the second transition state in the aqueous oxidation of the Si-H bond of Si(AsH2)(SiH3)(OH)-H (a cluster model of silicon with arsenic) by H2O2 (3 further explicit waters, etchant at 1 mol/L, multistep oxidation; at this point: H-O forms, Si-H breaks, O-O breaks and H transfer) was studied in B3LYP-D4/C-PCM, where its Si-H distance (bond to the leaving group) equals 1.601 Å and its magnitude of the imaginary frequency equals 574 cm-1.
Within LAK on r2SCAN geometries, an O atom (bonded to 1 In, 1 Ga and 1 Zn; 3.03 Å from the defect) at an O vacancy holding one H (charge -1; as H on metal; the missing O was bonded to 1 In, 1 Ga and 2 Zn; nearest metals Ga at 1.7 Å, Zn at 1.9 Å, In at 2.4 Å, Zn at 2.5 Å and Ga at 3.5 Å) in amorphous InGaZnO4 (cooled at 3 K/ps) (remark: such values missed their lab check; a learned potential made the glass; it may ionize in a larger cell; metals trap two of the electrons, and in HSE06 such forms are almost never as stable as charge +1) is found to have a quadrupole coupling C_Q of ¹⁷O of 4.62 MHz.
AlN with 8.33% cation-site Er doping in the layered-hexagonal (h-BN-type) phase, layers held planar (stress-free, one quasi-random Al44Er4N48 cell) was studied in r²SCAN (remark: not checked against measurements), where its lattice constant a equals 3.349 Å and its lattice constant c equals 4.241 Å.
Within rev-vdW-DF2, Al(N(CH₃)₃) on the Al/Ir-terminated IrAl(110) surface (remark: this method missed its lab check) is found to have a formation energy (against Al(s), CH4(g), NH3(g) and H2(g)) of 0.17 eV.